{"compound": "orthorhombic NbInB2O6", "space_group": "Pmn21, no. 31", "method": "r2SCAN", "remark": "has imaginary modes", "highest polar LO phonon frequency [cm-1]": 1521}
{"compound": "Sr6BiAl(BO3)6", "space_group": "R-3", "method": "r2SCAN", "highest polar LO phonon frequency [cm-1]": 1354}
{"compound": "triclinic Hf2ON2", "space_group": "P1, no. 1", "method": "r2SCAN", "highest polar LO phonon frequency [cm-1]": 797}
{"compound": "hexagonal Ca3As2P", "space_group": "P-62m, no. 189", "method": "r2SCAN and r2SCAN+rVV10", "highest polar LO phonon frequency [cm-1]": 297}
{"compound": "Mg8ZnN6", "space_group": "P63/mcm", "method": "r2SCAN", "remark": "has imaginary modes", "highest polar LO phonon frequency [cm-1]": 718}
{"compound": "tetragonal AlZn2AgS4", "space_group": "I-42m, no. 121", "method": "r2SCAN", "highest polar LO phonon frequency [cm-1]": 483}
{"compound": "In3AlN4", "space_group": "Cm", "method": "r2SCAN", "highest polar LO phonon frequency [cm-1]": 699}
{"compound": "monoclinic As2Se2S", "space_group": "C2/m, no. 12", "method": "r2SCAN and r2SCAN+rVV10", "highest polar LO phonon frequency [cm-1]": 345}
{"compound": "tetragonal SnSr4Se5", "space_group": "I4, no. 79", "method": "r2SCAN and r2SCAN+rVV10", "highest polar LO phonon frequency [cm-1]": 201}
{"compound": "rhombohedral Bi2SrTe4", "space_group": "R-3m, no. 166", "method": "r2SCAN and r2SCAN+rVV10", "highest polar LO phonon frequency [cm-1]": 169}
{"compound": "BaIn(BF4)F2", "space_group": "P1", "method": "r2SCAN", "highest polar LO phonon frequency [cm-1]": 1158}
{"compound": "monoclinic AsOF", "space_group": "Cc, no. 9", "method": "r2SCAN and r2SCAN+rVV10", "highest polar LO phonon frequency [cm-1]": 842}
{"compound": "Mg2ZrO4", "space_group": "C2/m", "method": "r2SCAN", "highest polar LO phonon frequency [cm-1]": 750}
{"compound": "hexagonal GaCa3N3", "space_group": "P63/m, no. 176", "method": "r2SCAN", "highest polar LO phonon frequency [cm-1]": 672}
{"compound": "orthorhombic RbH3FPO4", "space_group": "Pna21, no. 33", "method": "r2SCAN", "highest polar LO phonon frequency [cm-1]": 2883}
{"compound": "hexagonal PdBaTe", "space_group": "P63/mmc, no. 194", "method": "r2SCAN and r2SCAN+rVV10", "highest polar LO phonon frequency [cm-1]": 147}
{"compound": "monoclinic VAgP2O7", "space_group": "P21/c, no. 14", "method": "r2SCAN+U and HSE06", "highest polar LO phonon frequency [cm-1]": 1253}
{"compound": "orthorhombic Al4CaBaO8", "space_group": "Imm2, no. 44", "method": "r2SCAN", "highest polar LO phonon frequency [cm-1]": 953}
{"compound": "orthorhombic MnFeP2O8", "space_group": "Pmn21, no. 31", "method": "r2SCAN+U and HSE06", "highest polar LO phonon frequency [cm-1]": 1226}
{"compound": "orthorhombic SnAg2SiS4", "space_group": "Pmn21, no. 31", "method": "r2SCAN", "highest polar LO phonon frequency [cm-1]": 547}
{"compound": "trigonal RhMgAsO6", "space_group": "P-31c, no. 163", "method": "PBEsol+U", "highest polar LO phonon frequency [cm-1]": 669}
{"compound": "RbPrSe2", "space_group": "R-3m", "method": "r2SCAN and r2SCAN+rVV10", "highest polar LO phonon frequency [cm-1]": 198}
{"compound": "hexagonal Pr3WO9B", "space_group": "P63, no. 173", "method": "r2SCAN", "highest polar LO phonon frequency [cm-1]": 1342}
{"compound": "monoclinic MoWSr2O6", "space_group": "P21/c, no. 14", "method": "r2SCAN+U and HSE06", "highest polar LO phonon frequency [cm-1]": 739}
{"compound": "orthorhombic RbF·H2O", "space_group": "Pnma, no. 62", "method": "r2SCAN", "highest polar LO phonon frequency [cm-1]": 3339}
{"compound": "tetragonal CdCu2SiS4", "space_group": "I-42m, no. 121", "method": "r2SCAN", "highest polar LO phonon frequency [cm-1]": 532}
{"compound": "rhombohedral TaCu3Se3S", "space_group": "R3m, no. 160", "method": "r2SCAN", "highest polar LO phonon frequency [cm-1]": 411}
{"compound": "CaP2O6", "space_group": "P21/c", "method": "r2SCAN", "highest polar LO phonon frequency [cm-1]": 1315}
{"compound": "monoclinic CaV2O6 (calcium metavanadate)", "space_group": "C2/m, no. 12", "method": "r2SCAN", "highest polar LO phonon frequency [cm-1]": 984}
{"compound": "orthorhombic LiZn(CO3)(OH)", "space_group": "Pmn21, no. 31", "method": "r2SCAN", "highest polar LO phonon frequency [cm-1]": 3512}
{"compound": "monoclinic RuFeLaSrO6", "space_group": "Pc, no. 7", "method": "r2SCAN+U and HSE06", "highest polar LO phonon frequency [cm-1]": 741}
{"compound": "hexagonal Rb2TiF6 (rubidium hexafluorotitanate)", "space_group": "P63mc, no. 186", "method": "r2SCAN", "highest polar LO phonon frequency [cm-1]": 655}